{"compound": "monoclinic Ca₂HfZrAs₄", "space_group": "No. 10", "method": "r2SCAN", "average Bader charge of Ca [e]": 1.41, "average Bader charge of Hf [e]": 1.89, "average Bader charge of Zr [e]": 1.84, "average Bader charge of As [e]": -1.64}
{"compound": "tetragonal Ag₃Al₄", "space_group": "No. 107", "method": "r2SCAN", "L*": 91, "color coordinate a*": -1, "CIELAB b* (+ yellow, − blue)": 0.00, "metric chroma C*ab": 1}
{"compound": "monoclinic BT2", "space_group": "No. 5", "method": "r2SCAN", "C11 [GPa]": 252, "C12 [GPa]": 98.4, "C13 [GPa]": 94.2, "C22 [GPa]": 229, "C23 [GPa]": 98.6, "C33 [GPa]": 154}
{"compound": "tetragonal Ca₂Ir₄Ge₃Sb", "space_group": "No. 115", "method": "r2SCAN", "modulus of rigidity [GPa]": 42.3, "Young's modulus [GPa]": 115, "Poisson's ratio σ": 0.37, "volumetric mass density [g/cm^3]": 10.5, "incompressibility K [GPa]": 143, "A^U": 0.24}
{"compound": "orthorhombic Ti₆AgBi", "space_group": "No. 38", "method": "r2SCAN", "Ti 3d orbital occupancy per atom": 3.0, "occupied Ti 3d band centre relative to EF [eV]": -1.26, "Ag 4d orbital occupancy per atom": 9.7, "occupied Ag 4d band centre relative to EF [eV]": -5.28, "Bi 6s orbital occupancy per atom": 1.6, "occupied Bi 6s band centre relative to EF [eV]": -12.20}
{"compound": "orthorhombic V₄Ni₂P₃", "space_group": "No. 38", "method": "r2SCAN", "V 3d orbital occupancy per atom": 4.1, "occupied V 3d band centre relative to EF [eV]": -2.32, "Ni 3d orbital occupancy per atom": 8.8, "occupied Ni 3d band centre relative to EF [eV]": -2.85, "P 3p orbital occupancy per atom": 3.8, "occupied P 3p band centre relative to EF [eV]": -5.47}
{"compound": "monoclinic SrSbO₂F", "space_group": "No. 11", "method": "r²SCAN shifted to the HSE06 gap", "direct absorption edge (α = 1 μm⁻¹) [eV]": 4.89, "calculated optical absorption onset relative to Eg [eV]": 0.92, "direct absorption edge (α = 10 μm⁻¹) [eV]": 4.94, "direct absorption coefficient at 589 nm [per μm]": 0.00, "theoretical maximum power conversion efficiency of a 0.5 μm thick solar cell from direct absorption [%]": 0.0}
{"compound": "orthorhombic Y₃Ga₁₁", "space_group": "No. 71", "method": "r2SCAN", "modulus of rigidity [GPa]": 31.3, "Young's modulus [GPa]": 82.5, "Poisson's ratio σ": 0.32, "volumetric mass density [g/cm^3]": 6.49, "incompressibility K [GPa]": 76.4, "A^U": 1.1}
{"compound": "tetragonal FeNi₂Pt₉", "space_group": "No. 123", "method": "r2SCAN", "product of resistivity and electron mean free path along the least favourable axis [×10⁻¹⁶ Ω m²]": 9.48, "transport spin polarization [%]": 30}
{"compound": "rhombohedral Tl₈TeI₃Cl₃", "space_group": "No. 166", "method": "r²SCAN+rVV10", "average Bader charge of Tl [e]": 0.59, "average Bader charge of Te [e]": -0.78, "average Bader charge of I [e]": -0.59, "average Bader charge of Cl [e]": -0.73}
{"compound": "Sn3TeS8", "space_group": "R-3m", "method": "r²SCAN+rVV10", "average volume per atom [Å³ per atom]": 23.7}
{"compound": "monoclinic Ni₂IrTe₆", "space_group": "No. 12", "method": "r²SCAN+rVV10", "formation enthalpy [eV/atom]": -0.27}
{"compound": "trigonal Cs₂TlSb₂Cl₉", "space_group": "No. 164", "method": "r²SCAN with spin–orbit coupling", "valence-band spin splitting [meV]": 0.00, "coefficient α of the SOC-induced valence-band spin splitting [eV Å]": 0.00, "CB spin splitting [meV]": 0.00, "conduction-band spin-splitting constant α [eV Å]": 0.00}
{"compound": "BaCuAsF", "space_group": "P4/nmm", "method": "r2SCAN", "Ba 5p orbital occupancy per atom": 6.0, "occupied Ba 5p band centre relative to EF [eV]": -13.11, "Cu 3d orbital occupancy per atom": 9.7, "occupied Cu 3d band centre relative to EF [eV]": -3.10, "As 4s orbital occupancy per atom": 1.8, "occupied As 4s band centre relative to EF [eV]": -10.89}
{"compound": "monoclinic palladium(II) sulfite", "space_group": "No. 12", "method": "r²SCAN+rVV10", "average Bader charge of Pd [e]": 0.96, "average Bader charge of S [e]": 2.62, "average Bader charge of O [e]": -1.19}
{"compound": "CdMnGa4S8", "space_group": "P-4", "method": "r²SCAN shifted to the HSE06 gap", "refractive index n (λ → ∞)": 2.28, "electronic contribution to the dielectric constant": 5.22, "n at 589 nm": 2.38, "Δn (long-wavelength limit)": 0.016, "birefringence (λ = 589 nm)": 0.017, "reciprocal dispersive power": 18}